Ru2GeSn (P4/mmm), neutral Ru vacancy, 32-atom cell; r2SCAN; density of electronic states g(E) within roughly 0.4 eV on either side of the Fermi level: 0.321 states/eV per atom
Sr3CaAl8 (Cm, monoclinic), Eu_Sr (next to 12 Al, 1 Ca and 3 Sr), sublattice concentration 1/9; HSE06; density of electronic states g(E) within roughly 0.4 eV on either side of the Fermi level: 0.425 states/eV per atom; spin polarization near the Fermi level: 0.87 %; net spin magnetisation per cell: 7.208 Bohr magnetons; largest on-site spin moment: 7.022 Bohr magnetons
Nb5AlSn2 (C2/c, monoclinic), Hf_Nb (15-fold site), sublattice concentration 1/20; PBEsol (remark: doubtful: the cells may differ in a second way, such as a distortion that only some of them made, so their differences needn't come from the stated change); density of electronic states g(E) within roughly 0.4 eV on either side of the Fermi level: 0.645 states/eV per atom
MoB (C2/c, monoclinic), Mg_Mo, sublattice concentration 1/14; AM05; density of electronic states g(E) within roughly 0.4 eV on either side of the Fermi level: 0.416 states/eV per atom